Ta_i in luzonite Ga0.75Al0.25As in No. 215 (an ordered alloy) was studied in r2SCAN with HSE06 band edges (remark: a lower state may be missing; such peaks were too low in GaN), where its emission peak if radiative (hole capture at charge +1) equals 0.67 eV.
C_O in orthorhombic ordered Mg0.5Zn0.5O in No. 26 (an ordered alloy, on the 2a site with 2 Mg + 2 Zn neighbours at a mean 1.98 Å) was studied in r2SCAN with HSE06 band edges (remark: such peaks were too low in GaN), where its emission peak if radiative (electron capture at charge +1) equals 1.24 eV.
Within r2SCAN+rVV10 with HSE06 band edges, W_Sb in stibnite Sb2S3 (on the 4c site with 5 S neighbours at a mean 2.70 Å) (remark: a charge may not be stable; such peaks were too low in GaN) is found to have an emission peak if radiative (hole capture at charge +1) of 0.72 eV.
Within r2SCAN with HSE06 band edges, Ir_In in monoclinic ordered In0.125Al0.875N in No. 8 (an ordered alloy) (remark: such peaks were too low in GaN) is found to have an emission peak if radiative (hole capture at charge 0) of 1.81 eV.
Within r2SCAN with HSE06 band edges, Cu_i in tetragonal HfSiO4 in No. 141 (remark: a lower state may be missing; the carriers may be the host's own; such peaks were too low in GaN) is found to have an emission peak if radiative (hole capture at charge -1) of 2.80 eV.
Pt_i in cubic CeO2 was studied in r2SCAN with HSE06 band edges (remark: a lower state may be missing; an unsure finite-size correction; such peaks were too low in GaN), where its emission peak if radiative (hole capture at charge +3) equals 0.64 eV.
Within r2SCAN+rVV10 with HSE06 band edges, I_Te in 2H-MoTe2 (remark: such peaks were too low in GaN; this method missed its lab check on levels) is found to have an emission peak if radiative (hole capture at charge 0) of 0.83 eV.
Within r2SCAN with HSE06 band edges + a polaron self-interaction correction, Er on Mg's site in MgAl2O4 spinel in Fd-3m (remark: such peaks were too low in GaN; this method missed its lab check on levels) is found to have an emission peak if radiative (hole capture at charge 0) of 5.51 eV.
C on Hf's site in 1T-HfS2 in P-3m1 was studied in r2SCAN+rVV10 with HSE06 band edges (remark: such peaks were too low in GaN), where its emission peak if radiative (hole capture at charge -2) equals 0.71 eV.
Sc_Zr in ordered Hf0.5Zr0.5O2 in No. 4 (an ordered alloy) was studied in r2SCAN with HSE06 band edges + a polaron self-interaction correction (remark: a charge may not be stable; such peaks were too low in GaN; this method missed its lab check on levels), where its emission peak if radiative (electron capture at charge 0) equals 3.74 eV.
Within r2SCAN with HSE06 band edges, Pd on Al's site in Al7BN8 in Cm (an ordered alloy, on the 4b site with 4 N neighbours at a mean 1.90 Å) (remark: such peaks were too low in GaN) is found to have an emission peak if radiative (electron capture at charge 0) of 1.91 eV.
Within r2SCAN with HSE06 band edges, N_i in cubic ordered In0.25Al0.75As in No. 215 (an ordered alloy) (remark: a lower state may be missing; such peaks were too low in GaN) is found to have an emission peak if radiative (electron capture at charge 0) of 0.67 eV.
Ni_As in alpha-As2Se3 (on the 4e site with 3 Se neighbours at a mean 2.42 Å) was studied in r2SCAN+rVV10 with HSE06 band edges (remark: such peaks were too low in GaN; this method missed its lab check on levels), where its emission peak if radiative (electron capture at charge 0) equals 1.08 eV.
Fe_Ti in rhombohedral Pb2ZrTiO6 in No. 160 was studied in r2SCAN with HSE06 band edges (remark: such peaks were too low in GaN; this method missed its lab check on levels), where its emission peak if radiative (electron capture at charge +1) equals 1.86 eV.
Mo on Si's site in ZrSiO4 in I41/amd was studied in r2SCAN with HSE06 band edges (remark: such peaks were too low in GaN), where its emission peak if radiative (electron capture at charge +2) equals 2.30 eV.
Rh on Y's site in YAG (Y3Al5O12) in Ia-3d was studied in r2SCAN with HSE06 band edges (remark: such peaks were too low in GaN), where its emission peak if radiative (electron capture at charge 0) equals 1.89 eV.